At the HSE06 level, a sheet of CaMgP2Se6 shows an ionization energy of 6.82 eV.
According to r²SCAN+SOC, Ti7PtC5 in #8 (distant dopant pair) has a D(E) averaged from about 0.4 eV below to about 0.4 eV above E_F of 0.520 states/eV per atom.
At the HSE06 level, a neutral silver vacancy defect (v_Ag) (site 1 of 2) in Ag2SnAsSe4 in #1 (32-atom host supercell, chemical potentials taken from the elemental phases) (remark: doubtful: it includes the strain energy of another functional's geometry) shows a formation energy of -0.08 eV.
According to LDA, BaSrMgS2I2 in #107 has a formation energy per atom of -2.01 eV atom⁻¹.
According to PBEsol, the neutral oxygen interstitial (O_i) in SrPdAg4 in #187 (36 atoms/cell) (remark: doubtful) has a D(E) averaged from about 0.4 eV below to about 0.4 eV above E_F of 0.257 states/eV per atom.
According to HSE06, a lead atom occupying a tin lattice site (Pb_Sn) in SnS2 in #141 (on 1 of 8 sublattice sites) (remark: doubtful: it includes the strain energy of another functional's geometry) has a substitutional energy of 1.42 eV.
At the r2SCAN level, a (0001) film of Fe2Co3 (about 8 Å thick ({111} on the underlying cubic axes)) shows a total magnetic moment per atom of 2.28 Bohr magnetons per atom.
According to PBEsol, Zr3AlC in Cmcm has a calculated electronic band gap of 0.00 eV.
According to r2SCAN, a ruthenium atom occupying a nickel lattice site (Ru_Ni) in B2 NiAl (on 1 of 16 sublattice sites) has a D(E) averaged from about 0.4 eV below to about 0.4 eV above E_F of 0.441 states/eV per atom.
According to r²SCAN+D3(BJ)-ATM, the (110) surface of VSnO4 in I41md (13.9 Å film) has a total magnetic moment per atom of 0.17 Bohr magnetons per atom.
At the AM05 level, a neutral magnesium vacancy defect (v_Mg) in MgInBr3 in #62 (40-atom host supercell, chemical potentials taken from the elemental phases) (remark: doubtful: it includes the strain energy of another functional's geometry) shows a formation energy of 3.11 eV.
According to HISS, NbRhNi2 in #123 has a calculated electronic band gap of 0.00 eV.
According to HSE06, RbLiBr2(1 0 0) in #71 (4.3 Å thin film) has an ionization energy of 7.00 eV.
At the PBEsol level, Fe substituting for Cr in V3Cr in P4/mmm (1 in 8) shows a D(E) averaged from about 0.4 eV below to about 0.4 eV above E_F of 1.277 states/eV per atom.
At the r2SCAN level, a zinc atom occupying an indium lattice site (Zn_In) in LaNiIn in #157 (on 1 of 9 sublattice sites) shows a D(E) averaged from about 0.4 eV below to about 0.4 eV above E_F of 0.687 states/eV per atom.
According to vdW-DF3-opt2, Rh5InAl4 in P4/mmm (remark: doubtful: it includes the strain energy of another functional's geometry) has a formation energy per atom of -0.94 eV atom⁻¹.
At the TASK level, the (11-20) surface of RbScTe2 in R-3m (6.4 Å film) shows an electron affinity (EA) of 2.49 eV.
According to PBEsol, the (101) surface of RbSrCl2Br in P4/mbm (4.7 Å film) has an electron affinity (EA) of 2.54 eV.
According to HSE06, Cd5STe4(1 0 0) in #44 (6.7 Å thin film) has a ⟨d_NN⟩ of 2.680 Å, a slab thickness d between the centres of the outermost atoms of 5.053 Å and a shortest interatomic distance of 2.478 Å.
According to r2SCAN, Sn substituting for As (site 4 of 5) in Ga4B2As5Sb in P3m1 (20% Sn) has a lattice constant a of 3.865 Å, a c-axis lattice parameter of 19.83 Å, a ⟨d⟩ from the doped site to its 4 NNs of 2.623 Å and an atomic volume change ΔΩ/Ω_0 of 3.460 %.
At the HSE06 level, a sodium atom occupying an aluminum lattice site (Na_Al) (6-fold site) in Pt2Al3 in #164 (on 1 of 18 sublattice sites) shows a D(E) averaged from about 0.4 eV below to about 0.4 eV above E_F of 0.175 states/eV per atom.
At the HSE06 level, a tellurium atom occupying an arsenic lattice site (Te_As) (site 2 of 3) in Ga4AlP2As3 in #44 (on 1 of 15 sublattice sites) shows a calculated widest gap in the density of states around E_F of 1.826 eV and a calculated highest occupied to lowest unoccupied eigenvalue gap of 0.000 eV.
At the HSE06 level, TiTaMo4(1 0 0) in #65 (4.4 Å thin film) shows a D(E) averaged from about 0.2 eV below to about 0.2 eV above E_F of 1.182 states/eV per atom.
According to r²SCAN+D3(BJ), WMo2S3Se3 in #156 has a calculated widest gap in the density of states around E_F of 0.871 eV and a calculated highest occupied to lowest unoccupied eigenvalue gap of 0.871 eV.